compound; symmetry; system; theory; remark; result
one As atom filling a single Ni vacancy 3.8 Å beneath the Si-terminated (111) facet of NiSi2; -; -; rev-vdW-DF2; this method missed its lab check on pure metals; formation energy of substitutional As on the Ni site relative to AsH3(g) − 3/2 H2(g) and ferromagnetic Ni(s) 3.27 eV
WAl5; P6322; (10-10) surface, outer planes as cut: Al3W/Al3W/Al4/AlW at depths of 0.0/1.4/2.8/4.2 Å; rev-vdW-DF2; not checked against measurements; workfunction 4.34 eV
AlAs; -; Sb_As defect; r²SCAN with HSE06 band edges; -; only thermodynamically stable charge state 0.00 e
Co(CO)3(NO)(ads) on CoSi2(111) with Si termination and a precoverage of 16.1 Si/nm²; -; slab cell with a surface area of 1.12 nm²; rev-vdW-DF2; -; "minimum bond length from adsorbed-species cobalt to surface silicon 2.32 Å; minimum bond length from adsorbed-species nitrogen to surface silicon 1.78 Å; minimum bond length from adsorbed-species oxygen to surface silicon 1.72 Å; longest cobalt-carbon bond length in the adsorbate 1.80 Å; longest carbon-oxygen bond length in the adsorbate 1.16 Å; d(Co–N) in the adsorbate 1.95 Å"
gas-phase EI fragmentation ZrF4(C2H4) + e⁻ → [ZrF3(C2H4)]⁺ + F + 2e⁻; -; -; ωB97M-V//ωB97X-D3(BJ); not checked against measurements; Eth (thermochemical, 0 K) 13.09 eV
HI adsorbed on the bare (0001) facet of Ru; -; 0.99 intact molecules per nm²; vdW-DF2; at best metastable, as a reacted form is lower in r2SCAN+rVV10; min. d(I–Ru), adsorbate I to surface Ru 2.89 Å
bare RuAl(110); -; "C atom (bonded to N and 2 C; C-N 1.37 Å, C-C 1.41 to 1.45 Å) of intact adsorbed benzotriazole, coverage 1.00 per nm²"; RPBE ΔSCF on r²SCAN+rVV10 geometries; not checked against measurements; core-level C 1s binding-energy shift (relative to C bonded to N and 2 C in gaseous benzotriazole, 1.38, 1.40 and 1.41 Å from its heavy neighbours, after adding the adsorbate-free surface's work function) -1.53 eV
Ta3AlC2 MAX phase; -; (10-11) single crystal, in-plane transport perpendicular to [-12-10], fully diffuse surface scattering (p = 0); r²SCAN + a Boltzmann size-effect model; "not checked against measurements; its bulk resistivity comes from a calculation that missed its lab check"; "ρ_film (5 nm, 295 K) 115 uOhm cm; ρ_film (10 nm, 295 K) 78.3 uOhm cm; ρ_film (20 nm, 295 K) 57.5 uOhm cm"
bixbyite In2O3; -; Sr_In defect, In(S6) site, q = -1, without phonon-carrier scattering; HSE06 (partly with r²SCAN force constants) + T-matrix and Boltzmann transport; "the same calculation in r2SCAN missed its lab check on dopants that give free carriers; the defect's scattering is probably a little low"; "lattice thermal conductivity (LTC) with 1 × 10^17 defects/cm^3 at T = 300 K 12.8 W m⁻¹ K⁻¹; lattice thermal conductivity at 300 K for a defect concentration of 1 × 10¹⁸ cm⁻³ 12.7 W m⁻¹ K⁻¹; phonon thermal conductivity at 300 K and a defect density of 1 × 10¹⁹ cm⁻³ 12.6 W m⁻¹ K⁻¹; κL at 300 K with 1 × 10²⁰ defects/cm³ 11.8 W m⁻¹ K⁻¹; lattice part of the thermal conductivity at 300 K with 1 × 10²¹ defects per cm³ 8.97 W m⁻¹ K⁻¹"
EtCOOH adsorbed on bare NiSi(010), in the setting Pnma, whose b is the shortest axis; -; coverage 0.89 per nm², intact; rev-vdW-DF2; "not checked against measurements; the thin slab distorts; the surface is metastable, as it has a lower form; at best metastable, as a reacted form is lower in r2SCAN+rVV10; a bond of the surface opens"; adsorption energy E_ads (negative = exothermic) -1.74 eV
amorphous HfO2 on amorphous InGaZnO4; -; "O atom (bonded to 3 Ga at 1.86 to 1.93 Å; 4.7 Å into the amorphous InGaZnO4 from the interface) in a stack"; HSE06 ΔSCF; "atoms' shifts narrowly missed their lab check; one small model of the interface"; oxygen 1s binding energy minus its average over the interior of the amorphous InGaZnO4 layer 1.12 eV
amorphous HfO2 with 6.7×10¹⁴ OH/cm²; -; "reaction [C4H9S]* + HfI4 → I* + [C4H9S]HfI3 at a full inhibitor layer of butanethiol (bound by BuSH + OH* → C4H9S* + H2O; 3.3 per nm²), 1.19 nm² supercell, gas pressure 10 Pa"; transition-state theory on HSE06-D3(BJ)//r²SCAN+rVV10; "not checked against measurements; from a constrained structure, not a true saddle; in the adsorbed product the ligand only bridges to the surface; one patch of a glass that a learned potential made; with estimated vibrations"; "log10(r_net / s⁻¹) per site at 150 °C, competing reactions neglected 1.5; log10(r_net / s⁻¹) per site at 250 °C, competing reactions neglected 3.9; log10(r_net / s⁻¹) per site at 350 °C, competing reactions neglected 3.9"